Calculated properties

YIr3B (space group Pm-3m) was studied in r2SCAN meta-GGA, where its minimum Ir–B interatomic distance equals 2.10 angstrom and its minimum Y–Ir interatomic distance equals 2.97 angstrom. Ir4MgSc5 (space group P4/mmm) was studied in r2SCAN meta-GGA, where its minimum Sc–Ir interatomic distance equals 2.74 angstrom and its minimum Sc–Mg interatomic distance equals 3.17 angstrom. MgCa2Sr6 (space group P42/mnm) was studied in r2SCAN meta-GGA, where its minimum Sr–Mg interatomic distance equals 3.76 angstrom and its minimum Sr–Ca interatomic distance equals 3.92 angstrom. Within r²SCAN+rVV10, C6H11N7O4 (space group P-1) is found to have a minimum H–O interatomic distance of 0.97 angstrom, a minimum H–N interatomic distance of 1.01 angstrom, a minimum C–O interatomic distance of 1.24 angstrom, a minimum C–N interatomic distance of 1.33 angstrom and a nearest-neighbour C–C distance of 1.39 angstrom. Within r2SCAN meta-GGA, MnRh3 (space group Pm-3m) is found to have a minimum Mn–Rh interatomic distance of 2.69 angstrom. Within r2SCAN meta-GGA, Ga4Ni13Sc6 (space group Im-3m) is found to have a minimum Ni–Ga interatomic distance of 2.41 angstrom and a minimum Sc–Ni interatomic distance of 2.54 angstrom. Within r2SCAN meta-GGA, BaPa4O10 (space group R-3m) is found to have a minimum Pa–O interatomic distance of 2.03 angstrom and a minimum Ba–O interatomic distance of 2.64 angstrom. Within r2SCAN meta-GGA, HgRb2CsF6 (space group P21/c) is found to have a minimum Hg–F interatomic distance of 2.10 angstrom, a minimum Rb–F interatomic distance of 2.72 angstrom and a minimum Cs–F interatomic distance of 2.87 angstrom.